transition-state theory on r2SCAN+rVV10 predicts that HfCl4 adsorbed on a full inhibitor layer of (3-aminopropyl)triethoxysilane (bound by APTES → SiC9H22NO3* + H*; 1.7 per nm²) on a-Si₃N₄ with an areal density of 4.3 per nm² for NH₂ and 4.3 per nm² for NH (1.16 nm² supercell) (remark: not checked against measurements; one patch of a glass that a learned potential made; the reference layer relaxed to a lower form; the slab has a lower form; with estimated vibrations) has an Arrhenius E_des for intact molecular desorption at 250 °C of 1.83 eV, a log10 A (s⁻¹), molecular desorption, 250 °C of 17.1, a log10 of the molecular desorption rate constant in s⁻¹ at 150 °C of -4.7, a log10 of the molecular desorption rate constant in s⁻¹ at 250 °C of -0.5 and a log10 of the molecular desorption rate constant in s⁻¹ at 350 °C of 2.3. transition-state theory on optB88-vdW//r2SCAN+rVV10 gives the reaction Ru(acac)3 → C15H20O6Ru* + H* (by C-H scission; Ru(acac)3 = tris(acetylacetonato)ruthenium) on clean (001) surface of C54-type TiSi₂ (1.57 nm² surface unit cell, gas-phase pressure of 10 Pa) (remark: r2SCAN+rVV10 missed its lab check on sticking probabilities; crowded by its periodic images; other bonds change too; the adsorbed molecule has a nearly broken bond; the slab has a lower form) an Arrhenius activation energy at 250 °C, relative to the adsorbed state of 0.94 eV and a log10[k(250 °C)/s⁻¹] for the adsorbed precursor state reacting of 3.8. optB88-vdW//r2SCAN+rVV10 predicts that the reaction Mo(cht)(CO)3 → C10H7MoO3* + H* (by C-H scission; Mo(cht)(CO)3 = tricarbonyl(cycloheptatriene)molybdenum) at a full inhibitor layer of butanal (bound by butanal → C4H7O* + ½ H2; 4.0 per nm²), less one molecule per cell, on W (110), bare (1.48 nm² supercell) (remark: not checked against measurements; the inhibitors move aside, over an unknown barrier) has a TS energy relative to separated reactants of -0.01 eV, a reaction barrier from the adsorbed state of 2.50 eV and a change in transition-state energy due to the inhibitor (inhibited − uninhibited, most favorable site on each) of 4.70 eV. transition-state theory on r2SCAN+rVV10 gives the reaction C3H9OSi* + H2 → C3H10OSi + H* at a full inhibitor layer of (dimethylamino)trimethylsilane (bound by SiMe3(NMe2) + H* → SiC3H9* + C2H7N; 2.8 per nm²) on wurtzite CoO(0001) with 5.7 bridging OH per nm² (a model of cobalt's native oxide) (1.40 nm² cell, gas at 10 Pa) (remark: this method missed its lab check on layers' densities and losses) a log10 k_r (reverse reaction, k_r in s⁻¹) at 250 °C of 12.2, a k_B T² d ln k_des/dT for the gaseous product at 250 °C of 0.99 eV, a log10 of the pre-exponential of the product desorption step in s⁻¹ at 250 °C of 18.2, a log10[k_des(product) (s⁻¹)] at 250 °C of 8.6 and a log10 γ (γ = reaction probability per collision) at 250 °C of -12.9.